{"compound": "oxygen vacancy (V_O) close to the interface between amorphous HfO2 and amorphous Al2O3", "system": "z = 1.9 Å into amorphous HfO2, with z = 0 at interface 1", "method": "TASK", "remark": "one site in one model; a metastable level in HSE06; the same calculation in HSE06 missed its lab check", "defect level (+1/0) above EV of a-HfO2 [eV]": 3.71, "defect level (0/-1) above EV of a-HfO2 [eV]": 3.84, "defect level (-1/-2) above EV of a-HfO2 [eV]": 4.20}